DFT results

KTaO3 (R-3), (10-11) surface, 13.6 Å film | MS0 | conduction band minimum below the vacuum level: 1.15 eV
TiTaC2 (P2/m), W substituting for Ti (site 2 of 2), 1 in 6 | DFT (r2SCAN) | electronic density of states near the Fermi level (within about 0.4 eV): 0.307 states/eV per atom